Computed values

compound & symmetry & case & theory & result \\
\hline
Mo2FeCoIr4 & Pmmm & 2 + 2 superlattice & r²SCAN & DOS within ~0.4 eV of E$_F$ 0.808 states/eV per atom \\
tetragonal chromium monoboride & I4$_1$/amd & - & r²SCAN & DOS within ~0.4 eV of E$_F$ 0.571 states/eV per atom \\
ScCoB$_2$ & Amm2 & - & TASK & DOS within ~0.4 eV of E$_F$ 0.567 states/eV per atom \\
TaNbS & P4mm & m/n superlattice, m = 1, n = 1 & r2SCAN+D3(BJ) & DOS within ~0.4 eV of E$_F$ 0.503 states/eV per atom \\
MnCoFe$_2$ & P4/mmm & m/n superlattice, m = 1, n = 1 & LDA & DOS within ~0.4 eV of E$_F$ 1.327 states/eV per atom; spin polarisation near the Fermi level 2.13 %; largest single-site spin moment (m$_{max}$) 2.139 μ_B \\
Hf4Ga2BC & R3m & 1 + 1 superlattice & optB88-vdW & DOS within ~0.4 eV of E$_F$ 0.553 states/eV per atom \\
Zr$_2$WGe$_2$ & P4/mbm & - & GGA-PBEsol & DOS within ~0.4 eV of E$_F$ 0.356 states/eV per atom \\
Sn$_3$Se & Pmm2 & - & rMS-RPBEl & DOS within ~0.4 eV of E$_F$ 0.441 states/eV per atom \\
CoAgPtNiAl4 & Pmm2 & 2 + 2 superlattice & optB88-vdW & DOS within ~0.4 eV of E$_F$ 0.400 states/eV per atom \\
Ca$_2$PdIrIn & Pmmm & m/n superlattice, m = 1, n = 1 & vdW-DF-C09 & DOS within ~0.4 eV of E$_F$ 0.461 states/eV per atom \\
MnIr$_2$Co & P4/mmm & - & mBEEF & DOS within ~0.4 eV of E$_F$ 0.941 states/eV per atom; spin polarisation near the Fermi level 16.50 %; largest single-site spin moment (m$_{max}$) 3.197 μ_B \\
Ta$_3$Ti$_3$WIr$_5$ & Cmm2 & m/n superlattice, m = 1, n = 1 & PBEsol+SOC & DOS within ~0.4 eV of E$_F$ 0.685 states/eV per atom \\